{"compound": "Tutton salt Cs2Mg(SeO4)2·6H2O", "method": "r2SCAN meta-GGA", "effective electron mass at 22° to the a direction [m_0]": 0.61, "electron effective mass along [101] [m_0]": 0.63, "electron m* (∥ b) [m_0]": 0.65}